{"formula": "HfPtAl(11-21) surface", "sg": "P-62m", "case": "PtAl-terminated, with Hf beneath", "xc": "r2SCAN meta-GGA", "workfunction [eV]": 4.41}
{"formula": "HfOS (hafnium oxysulfide)", "sg": "P2_13", "case": "O monovacancy", "xc": "r2SCAN with HSE06 band edges", "remark": "further charges may be stable", "E(2+/+) - E_VBM [eV]": 1.89, "E_CBM - E(2+/+) [eV]": 2.12, "E(+/0) - E_VBM [eV]": 2.39, "E_CBM - E(+/0) [eV]": 1.62}